KYC4 (C2/m), (0 1 0) facet, thickness t = 9.7 Å; GGA-PBE; electron affinity 3.0 eV
NaLi2H3 (P-3m1), (10-10) facet, thickness t = 7.9 Å; LDA (remark: doubtful: it includes the strain energy of another functional's geometry); γ_surf 0.9 J/m^2
scandium monosulfide (ScS), (110) slab, approximately 9 Å thick, with Pb on the outermost Sc sites; r²SCAN; work function 3.0 eV
RbNa2BO3 (Pmmn), Si substituting for B, 1-in-4 replacement; GGA-PBE (remark: doubtful); calculated widest band gap in the vicinity of the Fermi level 0.985 eV
TaWTe4 (P-6m2); RPBE; average DOS within approximately ±0.4 eV of the Fermi level 0.434 states/eV per atom
ScIn4GaN6 (P3m1); LDA; unit cell dimension a 3.453 Å; c 16.53 Å
CuPt-ordered GaAlAs2, (11-20) facet, thickness t = 16.0 Å; HSE06@PBE; IP 5.5 eV
rock-salt lead(II) selenide, (0 0 1) facet, thickness t = 9.2 Å; WC; electron affinity 3.7 eV; vs measured: PbSe (Fm-3m): electron affinity = 4.2 eV